{"compound": "missing O atom with H added, near the boundary of amorphous HfO₂ on amorphous SiO₂", "system": "at a depth of 2.7 Å in amorphous HfO₂ from interface 1", "method": "r²SCAN", "remark": "one site in one model; a metastable level in HSE06; the passivant doesn't stay bonded at the defect; a nearby site is lower; a lower state of another sort isn't counted; the same calculation in HSE06 missed its lab check", "trap energy ET − EV for the +3/+2 transition, with respect to the a-HfO₂ valence band [eV]": 3.17}
{"compound": "missing O atom near the interface of amorphous HfO₂ with amorphous Al₂O₃", "system": "1.9 Å from interface 1 in a-Al₂O₃, coordinated by 3 Al", "method": "HSE", "remark": "one site in one model; a metastable level; this method missed its lab check", "trap energy ET − EV for the +1/0 transition, with respect to the a-HfO₂ valence band [eV]": 3.45, "(+1/0) charge transition level below the CBM of amorphous HfO₂ [eV]": 2.10, "trap energy ET − EV for the +1/0 transition, with respect to the a-Al₂O₃ valence band [eV]": 3.53, "(+1/0) charge transition level below the CBM of amorphous Al₂O₃ [eV]": 1.91}
{"compound": "oxygen vacancy near the HfO₂/GaAs(110) interface", "system": "0.8 Å into the amorphous HfO2 from interface 1, the upper (110) face of GaAs against HfO2, at a site bonded to 1 Ga + 2 Hf", "method": "HSE", "remark": "one site in one model; one charge is only metastable; a lower structure may be missing; this method missed its lab check", "trap energy ET − EV for the +2/0 transition, with respect to the a-HfO₂ valence band [eV]": 3.26, "(+2/0) charge transition level below the CBM of amorphous HfO₂ [eV]": 2.29}